Computed values

1. AgF in P63/mmc: PET-OMat-S (machine-learned potential) softest optical mode frequency at q = 0 (negative if unstable) 49.29 cm^-1
2. HfPtS4 in P-3m1, -2% biaxial strain in the (0001) plane: HSE06+D3 softest optical mode frequency at q = 0 (negative if unstable) 21.96 cm^-1
3. Li2ScBS4 in I-4: DFT (PBEsol) softest optical mode frequency at q = 0 (negative if unstable) 101.7 cm^-1, orientationally averaged electronic relative permittivity εr,∞ 5.269, zero-frequency electronic refractive index (directional average) 2.295, ne − no 0.060
4. La2AlInO6 in R-3: SevenNet-0+D3(BJ) (machine-learned potential) softest optical mode frequency at q = 0 (negative if unstable) 55.17 cm^-1
5. W2MoPd in P4/mmm: PET-MAD-S 1.6 (machine-learned potential) softest optical mode frequency at q = 0 (negative if unstable) 121.2 cm^-1
6. Co2Ni3Ag in P4/mmm, -1.5% (001) biaxial strain: DFT (PBEsol) softest optical mode frequency at q = 0 (negative if unstable) 87.09 cm^-1
7. BeHg4Se5 in I-4, -2% (001) biaxial strain: DFT (PBEsol) softest optical mode frequency at q = 0 (negative if unstable) 26.24 cm^-1
8. BiAsS in C2/m, at p = 1 GPa: HSE06+D3(BJ) softest optical mode frequency at q = 0 (negative if unstable) -87.75 cm^-1
9. Pb3Mg3Se5Te in P3m1, at the lattice parameters of Cd3Mg3Se5Te: DFT (r2SCAN) softest optical mode frequency at q = 0 (negative if unstable) -39.00 cm^-1
10. V2S3Te in P3m1, at the lattice parameters of Ge2S3Te: rVV10 softest optical mode frequency at q = 0 (negative if unstable) -129.5 cm^-1
11. LaTi2Si2N in I4/mmm: HISS softest optical mode frequency at q = 0 (negative if unstable) 101.8 cm^-1
12. silver aluminum selenide in P-4m2, -1.5% (001) biaxial strain: DFT (PBEsol) softest optical mode frequency at q = 0 (negative if unstable) 43.44 cm^-1, κl,avg (300 K) 1.480 W/(m·K), κL (⊥ c, 300 K) 1.707 W/(m·K), κL along the c axis at 300 K 1.028 W/(m·K), κl,avg (300 K, no isotope scattering) 1.487 W/(m·K)
13. CrRh3 in Pm-3m: DFT (r2SCAN) softest optical mode frequency at q = 0 (negative if unstable) 172.2 cm^-1
14. CdI2-type nickel dioxide: DFT (LDA) (remark: doubtful: it relaxed to a cell whose proportions differ from the given one's by over 8%) softest optical mode frequency at q = 0 (negative if unstable) 512.7 cm^-1
15. BaHSI in P6_3mc: WC softest optical mode frequency at q = 0 (negative if unstable) 27.48 cm^-1
16. SrPtTeO6 in P312, -3% biaxial strain in the (0001) plane: DFT (r2SCAN) softest optical mode frequency at q = 0 (negative if unstable) 125.0 cm^-1, orientationally averaged electronic relative permittivity εr,∞ 3.930, zero-frequency electronic refractive index (directional average) 1.982, ne − no -0.331
17. Li2InAlSeS3 in P1, ε_biax = +1.6% in the (001) plane, all other strains zero: DFT (r2SCAN) softest optical mode frequency at q = 0 (negative if unstable) 91.02 cm^-1
18. BaAuAgGe2 in I-4m2: DFT (PBEsol) softest optical mode frequency at q = 0 (negative if unstable) 32.74 cm^-1, phonon-limited in-plane resistivity ρab at 300 K 24.59 μΩ·cm, phonon-limited resistivity along the c axis at 300 K 12.95 μΩ·cm, λep 0.449, mean free path of electrons at 300 K 8.249 nm
19. lanthanum fluorosulfide in P-6m2: DFT (r2SCAN) softest optical mode frequency at q = 0 (negative if unstable) 131.2 cm^-1, κl,avg (300 K) 6.966 W/(m·K), κL (⊥ c, 300 K) 6.974 W/(m·K), κL along the c axis at 300 K 6.950 W/(m·K), κl,avg (300 K, no isotope scattering) 6.973 W/(m·K)
20. TlCdRhCl6 in P312, +0.5% (10-10) biaxial strain: DFT (r2SCAN) softest optical mode frequency at q = 0 (negative if unstable) 31.51 cm^-1
21. Mg3RuNi2In3 in P-62m: DFT (PBEsol) softest optical mode frequency at q = 0 (negative if unstable) 71.67 cm^-1
22. Rb4HCl3 in Cmmm: DFT (r2SCAN) softest optical mode frequency at q = 0 (negative if unstable) 40.55 cm^-1, orientationally averaged electronic relative permittivity εr,∞ 2.320, zero-frequency electronic refractive index (directional average) 1.523
23. lanthanum sulfide in P-3m1: r²SCAN+D3(BJ) softest optical mode frequency at q = 0 (negative if unstable) 79.81 cm^-1, orientationally averaged electronic relative permittivity εr,∞ 6.293, zero-frequency electronic refractive index (directional average) 2.509, ne − no -0.036; vs lab value: La2S3 (phase not stated): refractive index = 2.85 (at 589 nm); La2S3 (γ, Th3P4-defect structure, I-43d): electronic permittivity = 7
24. barium metaniobate in C2/m, -2.4% strain along [001], no Poisson relaxation: SevenNet-l3i5 (machine-learned potential) softest optical mode frequency at q = 0 (negative if unstable) 76.59 cm^-1